First-principles data

Formula; Case; Theory; Remark; Restoring force on the Ga(OH) group at t = 8.73 fs [eV/Å]; Restoring force on the Ga(OH) group at t = 17.73 fs [eV/Å]; Restoring force on the Ga(OH) group at t = 28.23 fs [eV/Å]; Restoring force on the Ga(OH) group at t = 38.73 fs [eV/Å]; Restoring force on the Ga(OH) group at t = 52.23 fs [eV/Å]; Restoring force on the Ga(OH) group at t = 65.73 fs [eV/Å]
rearranged form of amorphous InGaZnO4 with OH; recoil ejection of Ga(OH) from the surface, Ga(OH) launched as a whole with 16.61 eV along the outward normal, its Ga having 3 bonds to surface O and lying 2.48 Å below the outermost atom, 1.16 nm² surface cell, T = 0 K, single trajectory; r2SCAN molecular dynamics; "may be off, as the trajectory didn't conserve energy well; a learned potential made the glass"; 4.11; 5.12; 5.21; 4.69; 2.87; 1.52